bare Cu(111), reaction EtI → I* + C2H5* (EtI = iodoethane), 0.88 nm² cell, gas at 10 Pa by transition-state theory on optB88-vdW//r²SCAN+rVV10 (remark: r2SCAN+rVV10 missed its lab check on sticking probabilities; the product can fall back, so it assumes a further step that takes 1 s) => log10 of the net turnover frequency in s⁻¹ at 150 °C, neglecting competing reactions 2.8, log10 of the net turnover frequency in s⁻¹ at 250 °C, neglecting competing reactions -0.1, log10 of the net turnover frequency in s⁻¹ at 350 °C, neglecting competing reactions -2.0, log10 of the net turnover frequency in s⁻¹ at 450 °C, neglecting competing reactions -3.4
a-Ta₂O₅ slab with 4.7 surface OH per nm², reaction pyridine → C5H5N(H)* (in which the surface's O-H bond parts, with what it took from the surface in brackets), 1.27 nm² cell, gas at 10 Pa by transition-state theory on HSE06-D3(BJ)//r²SCAN+rVV10 (remark: r2SCAN+rVV10 missed its lab check on sticking probabilities; from a constrained structure, not a true saddle; one patch of a glass that a learned potential made; the product can fall back, so it assumes a further step that takes 1 s; the product isn't quite the equation's; the slab has a lower form; with estimated vibrations) => log10 of the net turnover frequency in s⁻¹ at 150 °C, neglecting competing reactions -3.4, log10 of the net turnover frequency in s⁻¹ at 250 °C, neglecting competing reactions -2.9, log10 of the net turnover frequency in s⁻¹ at 350 °C, neglecting competing reactions -3.7, log10 of the net turnover frequency in s⁻¹ at 450 °C, neglecting competing reactions -5.1
amorphous Si3N4 with 4.3 NH2 and 4.3 NH per nm², reaction N-[C6H12BO2]* + MoO2Cl2 → N-MoOCl2(O[C6H12BO2])* at a full inhibitor layer of pinacolborane (bound by HBpin + H* → BC6H12O2* + H2; 1.7 per nm²), less one molecule per cell,, 1.16 nm² cell, gas at 10 Pa by transition-state theory on HSE06-D3(BJ)//r²SCAN+rVV10 (remark: not checked against measurements; its edge-sharing tetrahedra may be unusually reactive; one patch of a glass that a learned potential made; the product can fall back, so it assumes a further step that takes 1 s; the slab has a lower form; with estimated vibrations) => log10 of the net turnover frequency in s⁻¹ at 250 °C, neglecting competing reactions -11.0, log10 of the net turnover frequency in s⁻¹ at 400 °C, neglecting competing reactions -6.2, log10 of the net turnover frequency in s⁻¹ at 550 °C, neglecting competing reactions -5.6
a-SiO₂ slab with 4.1 surface OH per nm², reaction [C11H19O2]* + MoCl5 → Cl* + [C11H19O2]MoCl4* at a full inhibitor layer of 2,2,6,6-tetramethyl-3,5-heptanedione (enol) (bound by Hthd + OH* → C11H19O2* + H2O; 1.4 per nm²), less one molecule per cell,, 1.45 nm² cell, gas at 10 Pa by transition-state theory on rev-vdW-DF2//r²SCAN+rVV10 (remark: not checked against measurements; from a constrained structure, not a true saddle; one patch of a glass that a learned potential made; the final products' energy is unknown; the slab has a lower form; with estimated vibrations) => log10 of the net turnover frequency in s⁻¹ at 250 °C, neglecting competing reactions -29.6, log10 of the net turnover frequency in s⁻¹ at 400 °C, neglecting competing reactions -23.1, log10 of the net turnover frequency in s⁻¹ at 550 °C, neglecting competing reactions -19.0
pristine Ru(0001), reaction [C5H6O2]H* + HfCl4 → [C5H6O2]HfCl3* + HCl at a full inhibitor layer of acetylacetone (enol) (bound by Hacac → C5H7O2* + ½ H2; 2.5 per nm²), 1.57 nm² cell, gas at 10 Pa by transition-state theory on r²SCAN+rVV10 (remark: not checked against measurements; with estimated vibrations) => log10 of the net turnover frequency in s⁻¹ at 150 °C, neglecting competing reactions -4.1, log10 of the net turnover frequency in s⁻¹ at 250 °C, neglecting competing reactions -2.2, log10 of the net turnover frequency in s⁻¹ at 350 °C, neglecting competing reactions -1.9
a-Al₂O₃ slab with 7.2 surface OH per nm², reaction O-H* + MoCl5 → O-MoCl4* + HCl at a full inhibitor layer of benzenethiol (bound by PhSH + OH* → C6H5S* + H2O; 2.7 per nm²), 1.11 nm² cell, gas at 10 Pa by transition-state theory on HSE06-D3(BJ)//r²SCAN+rVV10 (remark: not checked against measurements; from a constrained structure, not a true saddle; one patch of a glass that a learned potential made; the separated products may be too high; the slab has a lower form; with estimated vibrations) => log10 of the net turnover frequency in s⁻¹ at 250 °C, neglecting competing reactions -0.3, log10 of the net turnover frequency in s⁻¹ at 400 °C, neglecting competing reactions 0.4, log10 of the net turnover frequency in s⁻¹ at 550 °C, neglecting competing reactions -0.1
amorphous HfO2 with 6.7 OH per nm², reaction Hf(NMe2)4 → HfC8H24N4(H)* (in which the surface's O-H bond parts, with what it took from the surface in brackets; Hf(NMe2)4 = tetrakis(dimethylamido)hafnium) at a full inhibitor layer of trichloro(propyl)silane (bound by Si(nPr)Cl3 + H* → SiC3H7Cl2* + HCl; 2.5 per nm²), less one molecule per cell,, 1.19 nm² cell, gas at 10 Pa by transition-state theory on HSE06-D3(BJ)//r²SCAN+rVV10 (remark: not checked against measurements; a product has no bond to the surface, and might desorb; one patch of a glass that a learned potential made; the product can fall back, so it assumes a further step that takes 1 s; with estimated vibrations) => log10 of the net turnover frequency in s⁻¹ at 150 °C, neglecting competing reactions -10.1, log10 of the net turnover frequency in s⁻¹ at 250 °C, neglecting competing reactions -12.1, log10 of the net turnover frequency in s⁻¹ at 350 °C, neglecting competing reactions -13.5
pristine Mo(110), reaction Hf(NMe2)4 → Hf(NMe2)3* + NMe2* (Hf(NMe2)4 = tetrakis(dimethylamido)hafnium) at a full inhibitor layer of ethanol (bound by EtOH → C2H5O* + ½ H2; 5.9 per nm²), less one molecule per cell,, 1.54 nm² cell, gas at 10 Pa by transition-state theory on optB88-vdW//r²SCAN+rVV10 (remark: not checked against measurements; a product has no bond to the surface, and might desorb; the inhibitors move aside, over an unknown barrier; the product can fall back, so it assumes a further step that takes 1 s; the reference layer relaxed to a lower form; with estimated vibrations) => log10 of the net turnover frequency in s⁻¹ at 150 °C, neglecting competing reactions -32.0, log10 of the net turnover frequency in s⁻¹ at 250 °C, neglecting competing reactions -29.5, log10 of the net turnover frequency in s⁻¹ at 350 °C, neglecting competing reactions -27.9